Calculated properties

molybdenum diarsenide in C2/m, monoclinic, initially C2/m by GGA-PBEsol -> closest interatomic contact involving molybdenum 2.561 Å